{"compound": "CaZn3O4", "space_group": "P-43m, No. 215", "method": "DFT-PBEsol", "lowest zone-center optical phonon frequency (negative if imaginary) [cm⁻¹]": 130.8}
{"compound": "La3CdHg2", "space_group": "P-3m1, No. 164", "method": "DFT-r2SCAN", "volume [Å³/atom]": 29.8}
{"compound": "D022 vanadium trialuminide", "system": "P = 12 GPa", "method": "DFT-PBEsol", "⟨v_F⟩ [10⁵ m/s]": 2.257}
{"compound": "SrAlSiH", "space_group": "P3m1, No. 156", "system": "biaxial ε_∥ = -1.5%, (0001) plane", "method": "PBEsol on HSE06 bands+SOC", "directionally averaged hole mobility at room temperature [cm2/V·s]": 196.2, "hole mobility at room temperature averaged over directions in the strained plane [cm2/V·s]": 217.1, "hole mobility μ_h normal to the plane of strain at room temperature [cm2/V·s]": 154.3}